Computed values

A sheet of TiZrTaSe6 (R3) (1 layer) was studied in rVV10 (remark: doubtful), where its DOS within ~0.2 eV of E$_F$ equals 0.491 states/eV per atom.
Within r2SCAN, tetragonal LaPdGeP (100) (P4/nmm) (6.2 Å thin film) is found to have a surface energy σ of 1.3 J m-2.
Within PET-OMat-S (machine-learned potential), YHfPt4Ga2 (P-6m2) (remark: without LO-TO splitting) is found to have a maximum zone-center phonon frequency (no LO-TO splitting) of 205 cm⁻¹.
Within vdW-DF-cx, a neutral Rb vacancy defect ($\mathrm{Vac_{Rb}}$) (10-fold site) in tetragonal Rb$_5$AuO$_2$Po (P4/mmm) (simulation box of 36 atoms) is found to have a theoretical widest gap in the density of states around E$_F$ of 1.259 eV and a theoretical highest occupied to lowest unoccupied eigenvalue gap of 0.000 eV.
Within PBEsol+D3(BJ), a neutral B vacancy defect ($\mathrm{Vac_{B}}$) in wurtzite boron phosphide (simulation box of 36 atoms) (remark: doubtful: the moment doesn't fit the electron count, so bands are partly filled on this k-mesh) is found to have a cell spin magnetic moment of 0.636 μB and a max. atomic spin moment m$_s$ of 0.205 μB.
hexagonal ScAgSn (10$\bar{1}$0) (P6$_3$mc) (3.9 Å thin film) was studied in HSE06, where its theoretical E$_g$ equals 0.0 eV.
hexagonal Sc$_3$PdPt$_2$Sn$_3$ (P$\bar{6}$2m) was studied in MS2, where its E$_f$ equals -1.0 eV per atom.
Within r2SCAN, a neutral Co vacancy defect ($\mathrm{Vac_{Co}}$) (8-fold site) in hexagonal Co$_5$Si$_3$ (P6$_3$/mcm) (simulation box of 32 atoms) is found to have a DOS within ~0.4 eV of E$_F$ of 0.519 states/eV per atom, a near-E$_F$ spin polarization of -39.58 %, a cell spin magnetic moment of 18.54 μB and a max. atomic spin moment m$_s$ of 1.288 μB.
Hf at the Sr position ($\mathrm{Hf_{Sr}}$) in trigonal SrAgCu$_2$Sb$_2$ (P$\bar{3}$m1) (1 out of 4) was studied in HSE06 (remark: doubtful: this method may have relaxed the cell to another structure than the given one), where its DOS within ~0.4 eV of E$_F$ equals 0.240 states/eV per atom.
La at the Ba position ($\mathrm{La_{Ba}}$) in orthorhombic Ba$_2$ScPd$_4$Sb$_3$ (C222) (1 out of 6) was studied in PET-MAD-S 1.6 (machine-learned potential), where its energy of substitution equals -0.5 eV.
Within r2SCAN, tetragonal YPd$_2$Si$_2$ (100) (I4/mmm) (10.2 Å thin film) is found to have a WF of 4.3 eV.
monoclinic LaFeCuAl$_5$ (C2) was studied in PBEsol, where its DOS within ~0.4 eV of E$_F$ equals 0.534 states/eV per atom.
Within PBEsol, tetragonal ZrCu$_2$Si$_2$ (100) (I4/mmm) (11.2 Å thin film) is found to have a surface energy σ of 2.0 J m-2.
tetragonal AgGa$_6$ (P4/mmm) was studied in PBEsol, where its DOS within ~0.4 eV of E$_F$ equals 0.363 states/eV per atom.
Within HSE06, a neutral Pt-on-Ga antisite in VPtGa (I4mm) (27-atom cell, from the pure elements) (remark: doubtful: it includes the strain energy of another functional's geometry) is found to have a formation enthalpy of -0.8 eV.
tetragonal MgLaSi$_2$ (110) (I4$_1$/amd) (7.6 Å thin film) was studied in HSE06, where its WF equals 3.6 eV.